clean Cu(111), surface Cu atom (bonded to 9 Cu, and to P of the adsorbate; 0.1 Å above the adsorbate-free surface's top heavy atom) beside intact adsorbed PF3, 1.14 nm⁻² coverage by r2SCAN on r2SCAN+rVV10 geometries -> Bader charge of Cu (ground state) -0.01 e, Bader charge of Cu (with the core hole, counting its charge) 0.47 e
titanium(III) nitride (No. 225), Mo randomly substituted for Ti, concentration 6% on the titanium sublattice, 2.9 per 100 sites overall by PBEsol -> density of states at the Fermi level 0.40 states/(eV atom)
Se/graphene (single atom, free-standing sheet, C₆-ring vacancy with its 6 edge atoms replaced by O), permeation TS by r2SCAN+rVV10 -> distance from the sheet's mid-plane 0.00 Å, Bader charge of Se 0.00 e, magnetic moment in the PAW sphere of Se 1.14 μB, shortest distance from the guest Se to the sheet's O 2.85 Å, largest displacement of an atom of the sheet 0.02 Å, deformation energy of the sheet 0.02 eV
OH-terminated α-cristobalite SiO2(101) bearing 4.9 single Si–OH groups per square nanometer, Ga atom (bonded to 4 Cl) of intact adsorbed Ga2Cl6, 0.61 nm⁻² coverage by r2SCAN ΔSCF on r2SCAN+rVV10 geometries (remark: its lab check passed, but had no case like this; partly dissociated, with a bond stretched by over 18%; its calibration, in a metal, may not carry over) -> core-level Ga 2p3/2 binding energy (from the vacuum level of the adsorbate-free surface, calibrated to one measured line) 1124.77 eV
(111) SrF2, reaction Sr* + F* + Ga(NMe2)3(g) → Sr(NMe2)* + GaF(NMe2)2(g) at a top Sr atom (originally bonded to 7 F), 1.29 nm² supercell by RPBE//r2SCAN+rVV10 (remark: not checked against measurements) -> reaction energy of the ligand's uptake 1.73 eV
Mn substituting for Si at the coincidence interface of C54 TiSi2(001) with Ti-terminated TiN(111), most stable site, one solute atom per 1.38 nm², matched at 7:19 surface cells, rotated by 4.2°, TiN strained by -3.1% and -3.6%, with a the shortest axis and c the longest by r2SCAN (remark: an idealized interface, with no sites tried inside the TiN; the host has moments that may be an artifact; the interface was relaxed in a higher electronic state) -> shortest Mn-Si distance from the solute 2.26 Å, shortest Mn-Ti distance from the solute 2.51 Å, Hirshfeld magnetic moment of the Mn solute 1.36 μB, Voronoi volume of the Mn solute 12.7 Å³
amorphous In-Zn oxide (In:Zn = 2:1), random atom, defect-free by r2SCAN ΔSCF (remark: not checked against measurements; a learned potential made the glass) -> core-level O 1s binding-energy shift (relative to its element's mean in the defect-free film, mean over 64 sites) 0.00 eV, core-level O 1s binding-energy shift (relative to its element's mean in the defect-free film, lowest of 64 sites) -0.65 eV, core-level O 1s binding-energy shift (relative to its element's mean in the defect-free film, highest of 64 sites) 0.65 eV, scatter (1σ) of the core-level O 1s binding-energy shift (over 64 sites) 0.31 eV, core-level O 1s binding-energy shift (relative to its element's mean in the defect-free film, mean over the 4 sites where it's bonded to 2 In and 1 Zn) -0.30 eV, core-level O 1s binding-energy shift (relative to its element's mean in the defect-free film, mean over the 9 sites where it's bonded to 2 In and 2 Zn) 0.06 eV
single Pb atom on freestanding 1T-TiS2 monolayer with one S vacancy in the top S layer, in its adsorbed configuration, reached from the upper face by r2SCAN+rVV10 (remark: the spin state depends on the k-mesh) -> Hirshfeld moment of Pb 0.09 μB, net spin moment 1.26 μB
HCOOH adsorbed on hydroxylated wurtzite ZnO(0001), with 5.6 bridging OH per nm², coverage 0.92 per nm², intact by rev-vdW-DF2//r2SCAN+rVV10 (remark: not checked against measurements; the slab has an unscreened polarization field; at best metastable, as a reacted form is lower in r2SCAN+rVV10; a bond of the surface opens) -> adsorption energy (negative if bound) -1.26 eV
reaction Ti(N(CH3)2)2Cl2* → Ti(N(CH3)2)2Cl* + Cl* on Al-terminated Al3Ti(110) precovered with 2.9 CH3CH(CH2)CH3 per nm², supercell area of 1.4 nm² by harmonic transition-state theory on RPBE//rev-vdW-DF2 (remark: the barrier may be too high, as the path starts above the reactants' lowest state; the layer rearranges into a higher form than its reference, and a lower one may exist; the search may have missed a lower arrangement of the layer; may be too fast, as any rise to the separated fragments isn't counted) -> log10 of the reaction probability per collision from the gas (300 °C, if the layer doesn't block it) -32.9
diffusion of Ge along the coincidence interface between Cu(111) and Ti-terminated TiN(111), 4:3 coincidence cell, rotation angle 30°, TiN strained by -2.4% and -2.4% by RPBE (remark: the same calculation in r2SCAN missed its lab check; an idealized interface) -> activation energy including any defect formation (along [-101]) 1.07 eV, activation energy including any defect formation (along [1-21]) 1.07 eV
V_N defect in the interface region of Si3N4 on GaN(1-100), 4.1 Å from interface 2 in a-Si3N4, coordinated by 3 Si by HSE06 (remark: one site in one model; one charge is only metastable; this method missed its lab check) -> transition level above valence band of amorphous Si3N4 (+1/-1) 2.87 eV, transition level below conduction band of amorphous Si3N4 (+1/-1) 1.57 eV, transition level above valence band of GaN (0/-1) 3.75 eV, transition level below conduction band of GaN (0/-1) -0.54 eV, transition level above valence band of amorphous Si3N4 (0/-1) 2.81 eV, transition level below conduction band of amorphous Si3N4 (0/-1) 1.64 eV